| compound | symmetry | functional | remark | calculated E_gap [eV] |
|---|---|---|---|---|
| SrSc2TiO6 | P4/mmm | HSE | doubtful: the step to a band edge, which was taken from another method's bands, may not hold here | 0.90 |